Simulation summary

short-circuited MIM structure (insulator: wurtzite AlN(0001), electrodes: TiC(110)), 8 cation planes thick, rock-salt TiC strained to fit the film, single domain, at the interface that the polarization points toward
functional: r²SCAN+rVV10
remark: not checked against measurements; an electrode reconstructed; an interface reacted
number of contacts from film Al to electrode C, normalized by interface area: 9.6 per nm²
minimum d(Al–C) across the interface (film Al, electrode C): 1.99 Å
mean separation of film Al and electrode C atoms in contact across the interface: 2.15 Å
number of contacts from film N to electrode Ti, normalized by interface area: 1.2 per nm²
minimum d(N–Ti) across the interface (film N, electrode Ti): 2.58 Å
mean separation of film N and electrode Ti atoms in contact across the interface: 2.58 Å